## zinc-blende cadmium sulfide, Ni_{i} defect
r²SCAN results
net atomic charge of Ni from Bader analysis, defect charge state +2: 0.82 e
net atomic charge of Ni from Bader analysis, defect charge state +1: 0.46 e
net atomic charge of Ni from Bader analysis, defect charge state 0: 0.13 e